First-principles data

[HSE06 on r2SCAN geometries] a-GaZnO (Ga:Zn = 1:5), Zn atom (bonded to 4 O; 3.46 Å from the defect) at interstitial H (charge -1; as a hydroxyl; nearest metals Ga at 2.4 Å, Zn at 2.6 Å, Zn at 2.7 Å, Zn at 2.8 Å and Zn at 2.8 Å) (remark: such values missed their lab check; a learned potential made the glass; metals trap two of the electrons, and in HSE06 such forms are almost never as stable as charge +1; includes a lasting rearrangement of the glass): QCC C_Q for Zn-67 = -18.6 MHz